Compound, Space group, Method, Lattice constant a [Å], Lattice constant c [Å]
rhombohedral ordered Sc₀.₇₅Al₀.₂₅N, "R-3m, rhombohedral", DFT (PBEsol), 3.100, 30.21